Calculated properties

When O solute at the CSL-matched Cu(111)‖Ti(0001) interface (substituting for Cu 1.3 Å from the interface plane, towards the Ti, one solute atom per 0.66 nm², matched at 4:3 surface cells, rotated by 30°, Ti strained by -0.6% and -0.6%) is calculated with DFT (r2SCAN) (remark: not checked against measurements; an idealized interface, with no sites tried inside the Ti; the solute relaxes over 1 Å off that site), the segregation energy from an interstitial site in bulk Cu (negative if bound) is -3.52 eV. We ran DFT (r2SCAN) on C at the coincidence interface of Cu(111) with β-Si3N4(0001) (one solute atom per 0.50 nm², matched at 9:1 surface cells, rotated by 0°, Si3N4 strained by -0.3% and -0.3%) (remark: not checked against measurements; an idealized interface, with no sites tried inside the Si3N4) and found that its segregation energy from an interstitial site in bulk Cu (negative if bound) (most stable site) is -1.14 eV. When fcc Cu Σ9 (114)[1$\bar{1}$0] symmetrical tilt grain boundary with O impurity (1.08 nm² per solute atom) is calculated with DFT (r2SCAN) (remark: this method missed its lab check), the segregation energy from an interstitial site in bulk Cu (negative if bound) (most stable site) is -0.69 eV. When O at the Cu(111)/TiN(111) coincidence interface with Ti-terminated TiN (solute coverage 1 atom per 0.66 nm², 4:3 coincidence cell, 30° rotation, TiN strained -2.4% and -2.4%) is calculated with RPBE (remark: not checked against measurements; an idealized interface, with no sites tried inside the TiN), the segregation energy from an interstitial site in bulk Cu (negative if bound) (most stable site) is -2.86 eV. We ran r²SCAN+rVV10 on B-doped Cu(111)/bilayer graphene coincidence interface (area per solute 0.66 nm², commensurate at 12:13 surface cells, twist angle of 16.1°, in-plane strains of -1.5% and -1.5% in the graphene) (remark: not checked against measurements; an idealized interface, with no sites tried inside the graphene) and found that its segregation energy from an interstitial site in bulk Cu (negative if bound) (most stable site) is -0.53 eV. When C at the coincidence interface of Cu(111) with C-terminated 3C-SiC(-1-1-1) (solute coverage 1 atom per 0.72 nm², 13:9 coincidence cell, 13.9° rotation, SiC strained -1.4% and -1.4%) is calculated with DFT (PBEsol) (remark: not checked against measurements; an idealized interface, with no sites tried inside the SiC), the segregation energy from an interstitial site in bulk Cu (negative if bound) (most stable site) is -0.15 eV.